DFT results

With RPBE at r2SCAN's lattice, we obtain for Ga on the As site paired with S on the As site in zinc-blende gallium arsenide (Cs geometry, charge q = -1) an average distance between the defect S and its 3 neighbouring Ga atoms in a supercell of 64 lattice sites sampled at a single k-point of 2.455 Å.